Relaxed structures from a DFT study of SiHCl2 adsorbed on Si-terminated Mo3Si(110) precovered with 17.7 Mo per nm²

They can include metastable forms and reference structures, such as a clean host or a free molecule. Learned potentials proposed many of the starting structures, and made any amorphous part.

A slab (Cl2HMo72Si25), relaxed in rev-vdW-DF2 with the first 32 atoms held:
100
Lattice="11.9807 0 0 -3.9936 11.2955 0 0 0 27.5" pbc="T T F"
Si 5.99 0 6
Si 9.984 1.412 6
Si 1.997 2.824 6
Si 5.99 4.236 6
Si -1.997 5.648 6
Si 1.997 7.06 6
Si 5.99 8.472 6
Si -1.997 9.884 6
Mo 0.499 0.706 6.865
Mo 3.494 0.706 6.865
Mo -0.499 3.53 6.865
Mo 8.486 3.53 6.865
Mo 4.493 6.354 6.865
Mo 7.488 6.354 6.865
Mo 0.499 9.178 6.865
Mo 3.494 9.178 6.865
Mo 7.987 0.706 7.729
Mo 5.99 2.118 7.729
Mo 3.994 3.53 7.729
Mo 1.997 4.942 7.729
Mo 0 6.354 7.729
Mo -1.997 7.766 7.729
Mo 7.987 9.178 7.729
Mo 5.99 10.589 7.729
Mo 1.498 2.118 8.594
Mo 10.483 2.118 8.594
Mo 6.489 4.942 8.594
Mo 9.485 4.942 8.594
Mo 2.496 7.766 8.594
Mo 5.491 7.766 8.594
Mo -1.498 10.589 8.594
Mo 1.498 10.589 8.594
Si 0.01 0.014 9.43
Si 3.986 1.397 9.432
Si 7.998 2.836 9.433
Si -0.011 4.224 9.432
Si 4.003 5.661 9.428
Si 7.979 7.05 9.431
Si 0.008 8.486 9.433
Si 3.987 9.873 9.431
Mo 6.514 0.737 10.323
Mo 9.462 0.675 10.325
Mo 5.472 3.499 10.323
Mo 2.517 3.559 10.316
Mo 1.475 6.325 10.323
Mo -1.476 6.387 10.323
Mo -2.518 9.146 10.325
Mo 6.514 9.213 10.318
Mo 1.999 0.705 11.185
Mo -0.001 2.119 11.185
Mo 9.985 3.532 11.192
Mo 7.99 4.946 11.18
Mo 5.993 6.354 11.18
Mo 3.993 7.769 11.18
Mo 1.999 9.182 11.18
Mo 0.002 10.591 11.192
Mo 3.525 4.986 12.041
Mo 4.465 2.074 12.052
Mo 7.521 2.164 12.055
Mo 0.467 4.9 12.052
Mo 8.456 7.715 12.064
Mo -0.467 7.812 12.055
Mo 4.456 10.544 12.064
Mo 7.525 10.642 12.052
Si 1.987 2.809 12.849
Si 5.995 8.477 12.818
Si 9.988 1.429 12.862
Si 6.012 4.262 12.856
Si 9.97 5.643 12.862
Si 2.014 7.089 12.856
Si -1.982 9.893 12.862
Si 1.997 11.281 12.862
Mo 3.47 0.658 13.916
Mo 0.536 0.758 13.913
Mo -0.536 3.491 13.916
Mo 8.5 3.596 13.925
Mo 4.518 6.39 13.898
Mo 0.557 9.213 13.925
Mo 7.442 6.306 13.951
Mo 3.464 9.119 13.95
Mo 7.99 0.712 14.476
Mo 5.993 2.123 14.47
Mo 3.993 3.528 14.454
Mo 1.995 4.941 14.454
Mo 0.004 6.357 14.469
Mo -1.992 7.77 14.476
Mo 7.989 9.186 14.469
Mo 5.997 10.593 14.469
Mo 10.338 1.965 15.365
Mo 1.628 2.301 15.358
Mo 6.231 4.755 15.431
Mo 9.639 5.114 15.37
Mo 2.405 7.461 15.43
Mo 5.628 7.96 15.356
Mo -1.593 10.402 15.365
Mo 1.609 10.792 15.37
Si 5.017 7.103 17.613
Cl 5.682 4.99 17.905
Cl 2.802 7.031 17.906
H 5.309 7.515 19.027

A slab (Cl2HMo72Si25), relaxed in rev-vdW-DF2 with the first 32 atoms held:
100
Lattice="11.9807 0 0 -3.9936 11.2955 0 0 0 27.5" pbc="T T F"
Si 5.99 0 6
Si 9.984 1.412 6
Si 1.997 2.824 6
Si 5.99 4.236 6
Si -1.997 5.648 6
Si 1.997 7.06 6
Si 5.99 8.472 6
Si -1.997 9.884 6
Mo 0.499 0.706 6.865
Mo 3.494 0.706 6.865
Mo -0.499 3.53 6.865
Mo 8.486 3.53 6.865
Mo 4.493 6.354 6.865
Mo 7.488 6.354 6.865
Mo 0.499 9.178 6.865
Mo 3.494 9.178 6.865
Mo 7.987 0.706 7.729
Mo 5.99 2.118 7.729
Mo 3.994 3.53 7.729
Mo 1.997 4.942 7.729
Mo 0 6.354 7.729
Mo -1.997 7.766 7.729
Mo 7.987 9.178 7.729
Mo 5.99 10.589 7.729
Mo 1.498 2.118 8.594
Mo 10.483 2.118 8.594
Mo 6.489 4.942 8.594
Mo 9.485 4.942 8.594
Mo 2.496 7.766 8.594
Mo 5.491 7.766 8.594
Mo -1.498 10.589 8.594
Mo 1.498 10.589 8.594
Si 0.01 0.014 9.424
Si 3.988 1.406 9.431
Si 7.997 2.842 9.433
Si -0.007 4.227 9.436
Si 4.001 5.658 9.438
Si 7.985 7.044 9.434
Si 0.01 8.484 9.435
Si 3.981 9.876 9.436
Mo 6.509 0.743 10.318
Mo 9.464 0.68 10.328
Mo 5.472 3.506 10.326
Mo 2.515 3.559 10.334
Mo 1.478 6.33 10.326
Mo -1.472 6.385 10.327
Mo -2.511 9.147 10.328
Mo 6.506 9.198 10.307
Mo 1.999 0.706 11.173
Mo -0.002 2.122 11.179
Mo 9.988 3.529 11.196
Mo 7.994 4.953 11.194
Mo 6.001 6.359 11.193
Mo 3.997 7.776 11.193
Mo 1.999 9.185 11.192
Mo -0.008 10.596 11.179
Mo 7.509 2.168 12.036
Mo 3.532 4.992 12.048
Mo 7.497 10.587 12.016
Mo 4.467 2.08 12.058
Mo 0.473 4.915 12.061
Mo 8.479 7.733 12.06
Mo -0.476 7.807 12.061
Mo 4.467 10.562 12.063
Si 5.982 0.009 12.851
Si 9.979 1.432 12.887
Si 2.008 2.829 12.873
Si 6.006 4.261 12.868
Si 9.979 5.655 12.885
Si 2.017 7.07 12.86
Si 5.99 8.46 12.878
Si -1.959 9.895 12.912
Mo 0.536 0.76 13.726
Mo 3.465 0.676 13.922
Mo -0.509 3.471 13.896
Mo 8.511 3.585 13.906
Mo 7.502 6.343 13.927
Mo 4.539 6.393 13.927
Mo 3.492 9.143 13.909
Mo 0.586 9.236 13.87
Mo 7.931 0.742 14.483
Mo 5.984 2.146 14.479
Mo 3.974 3.538 14.489
Mo 2.021 4.921 14.486
Mo 0.012 6.345 14.466
Mo 7.996 9.226 14.499
Mo 6.017 10.607 14.528
Mo -1.932 7.785 14.586
Mo 10.441 1.941 15.444
Mo 1.51 2.092 15.412
Mo 6.385 4.793 15.373
Mo 9.658 5.004 15.394
Mo 2.427 7.562 15.352
Mo 5.638 7.914 15.386
Mo 1.607 10.748 15.373
Mo -1.717 10.485 15.483
H 9.142 0.486 15.927
Si 11.974 0.012 16.309
Cl -1.223 8.582 16.927
Cl 7.407 10.791 18.308

A slab (Cl2HMo72Si25), relaxed in rev-vdW-DF2 with the first 32 atoms held:
100
Lattice="11.9807 0 0 -3.9936 11.2955 0 0 0 27.5" pbc="T T F"
Si 5.99 0 6
Si 9.984 1.412 6
Si 1.997 2.824 6
Si 5.99 4.236 6
Si -1.997 5.648 6
Si 1.997 7.06 6
Si 5.99 8.472 6
Si -1.997 9.884 6
Mo 0.499 0.706 6.865
Mo 3.494 0.706 6.865
Mo -0.499 3.53 6.865
Mo 8.486 3.53 6.865
Mo 4.493 6.354 6.865
Mo 7.488 6.354 6.865
Mo 0.499 9.178 6.865
Mo 3.494 9.178 6.865
Mo 7.987 0.706 7.729
Mo 5.99 2.118 7.729
Mo 3.994 3.53 7.729
Mo 1.997 4.942 7.729
Mo 0 6.354 7.729
Mo -1.997 7.766 7.729
Mo 7.987 9.178 7.729
Mo 5.99 10.589 7.729
Mo 1.498 2.118 8.594
Mo 10.483 2.118 8.594
Mo 6.489 4.942 8.594
Mo 9.485 4.942 8.594
Mo 2.496 7.766 8.594
Mo 5.491 7.766 8.594
Mo -1.498 10.589 8.594
Mo 1.498 10.589 8.594
Si 0.002 0.011 9.436
Si 3.987 1.4 9.437
Si 7.992 2.83 9.426
Si -0.009 4.221 9.43
Si 4.001 5.66 9.437
Si 7.978 7.05 9.424
Si 0.012 8.482 9.434
Si 3.985 9.869 9.433
Mo 6.51 0.725 10.324
Mo 9.459 0.673 10.327
Mo 5.47 3.501 10.33
Mo 2.514 3.556 10.324
Mo 1.476 6.324 10.325
Mo -1.476 6.383 10.327
Mo -2.509 9.16 10.313
Mo 6.508 9.208 10.332
Mo 1.989 0.7 11.196
Mo -0.006 2.103 11.188
Mo 9.98 3.532 11.174
Mo 7.983 4.937 11.162
Mo 5.99 6.358 11.184
Mo 4 7.77 11.196
Mo 1.994 9.173 11.192
Mo -0.002 10.583 11.197
Mo 4.456 2.067 12.045
Mo 7.505 2.155 12.045
Mo 0.472 4.893 12.04
Mo 8.488 7.762 12.02
Mo 3.52 4.98 12.055
Mo -0.471 7.799 12.059
Mo 4.459 10.546 12.052
Mo 7.507 10.621 12.07
Si 9.982 1.429 12.873
Si 1.988 2.807 12.859
Si 5.984 4.226 12.868
Si 9.973 5.61 12.878
Si 2 7.066 12.866
Si 5.976 8.467 12.901
Si -1.997 9.894 12.891
Si 1.986 11.277 12.869
Mo 7.471 6.29 13.736
Mo 0.502 0.735 13.919
Mo 3.453 0.66 13.932
Mo -0.52 3.443 13.894
Mo 8.491 3.579 13.882
Mo 4.545 6.391 13.91
Mo 3.45 9.141 13.927
Mo 0.515 9.188 13.929
Mo 7.999 0.729 14.481
Mo 5.957 2.122 14.474
Mo 4.008 3.524 14.481
Mo 1.997 4.947 14.467
Mo -0.026 6.283 14.472
Mo -2.009 7.728 14.523
Mo 7.99 9.12 14.545
Mo 5.952 10.631 14.501
Mo 1.619 2.293 15.355
Mo 6.437 4.955 15.394
Mo 2.414 7.559 15.368
Mo -1.591 10.414 15.389
Mo 1.595 10.772 15.366
Mo 10.243 2.117 15.462
Mo 9.604 5.044 15.481
Mo 5.709 7.835 15.455
H 6.593 9.57 15.947
Si 8.056 6.976 16.299
Cl 9.983 3.547 17.425
Cl 8.296 7.667 18.314
